Within r2SCAN+rVV10, the reaction Ga(CF3COO)* + F* + CF3COOH(g) → Ga(CF3COO)2* + HF(g) at a top Ga atom (originally bonded to 5 F) on fivefold site of GaF3(01-12) (2.01 nm² supercell) (remark: not checked against measurements; a state may be metastable) is found to have an energy of reaction for ligand uptake of -0.20 eV. Within rev-vdW-DF2//r2SCAN+rVV10, the reaction Al* + F* + Hacac(g) → Al(acac)* + HF(g) at a top Al atom (originally bonded to 6 F) on α-AlF3(01-12) at its sixfold site (1.92 nm² cell) (remark: not checked against measurements) is found to have an energy of reaction for ligand uptake of -1.05 eV. Within RPBE//r2SCAN+rVV10, the reaction Al* + F* + H2O(g) → Al(OH)* + HF(g) at a top Al atom (originally bonded to 3 F and 3 O) on F-terminated α-Al2O3(0001) (10.2 F/nm²) (1.37 nm² supercell with the surface rebuilt) (remark: not checked against measurements; the surface has many rebuilt forms, and lower ones may exist) is found to have an energy of reaction for ligand uptake of -0.08 eV. Within ωB97M-V//r2SCAN+rVV10, the reaction La* + Cl* + C2H6(g) → La(C2H5)* + HCl(g) at a top La atom (originally bonded to 8 Cl) on (10-10) surface of LaCl3 (1.96 nm² supercell) (remark: not checked against measurements) is found to have an energy of reaction for ligand uptake of 2.85 eV. Within r2SCAN+rVV10, the reaction Ba(OCH3)* + F* + CH3OH(g) → Ba(OCH3)2* + HF(g) at a top Ba atom (originally bonded to 7 F) on (111) surface of BaF2 (1.48 nm² supercell) (remark: not checked against measurements) is found to have an energy of reaction for ligand uptake of 0.88 eV. Within rev-vdW-DF2//r2SCAN+rVV10, the reaction Fe(CO)* + CO(g) → Fe(CO)2* at a top Fe atom (originally bonded to 5 Cl) on (10-14) surface of FeCl2 (1.50 nm² supercell) (remark: not checked against measurements; another spin state is close in energy; its electronic state is in doubt) is found to have an energy of reaction for ligand uptake of -0.95 eV. Within RPBE//r2SCAN+rVV10, the reaction Hf(OCH3)3* + F* + CH3OH(g) → Hf(OCH3)4* + HF(g) at a top Hf atom (originally bonded to 6 F) on HfF4 in amorphous form (1.39 nm² supercell) (remark: not checked against measurements; a state may be metastable; one site of one small amorphous model) is found to have an energy of reaction for ligand uptake of 1.05 eV. The reaction GaBr2* + F* + SiBr4(g) → GaBr3* + SiFBr3(g) at a top Ga atom (originally bonded to 3 N and 3 F) on GaN(0001), with three F for every four top Ga atoms (1.40 nm² cell) was studied in HSE06-D3(BJ)//r2SCAN+rVV10 (remark: not checked against measurements; a state may be metastable; the polar slab has an unscreened field), where its energy of reaction for ligand uptake equals -1.17 eV. Within r2SCAN+rVV10, the reaction Hf(NMe2)* + F* + Ga(NMe2)3(g) → Hf(NMe2)2* + GaF(NMe2)2(g) at the added Hf atom (originally bonded to 6 F) on HfF4(100) + 1 HfF4 unit (1.52 nm² supercell) (remark: not checked against measurements) is found to have an energy of reaction for ligand uptake of 0.37 eV. The reaction Ga* + Htfac(g) → Ga(tfac)* + H* (on O) (tfac = trifluoroacetylacetonate) at a top Ga atom (originally bonded to 3 O) on adsorbate-free β-Ga2O3(010) (1.37 nm² supercell) was studied in rev-vdW-DF2//r2SCAN+rVV10 (remark: not checked against measurements; a state may be metastable; the surface is metastable, as it has a lower form), where its energy of reaction for ligand uptake equals -3.06 eV. Within r2SCAN+rVV10, the reaction Sc* + THF(g) → Sc(THF)* at a top Sc atom (originally bonded to 5 F) on fivefold site of ScF3(100) (1.62 nm² supercell) (remark: not checked against measurements; includes a rearrangement of the surface) is found to have an energy of reaction for ligand uptake of -1.84 eV. The reaction Ca* + F* + H2(g) → CaH* + HF(g) at a top Ca atom (originally bonded to 7 F) on CaF2(111) (1.52 nm² cell) was studied in RPBE//r2SCAN+rVV10 (remark: not checked against measurements), where its energy of reaction for ligand uptake equals 2.31 eV.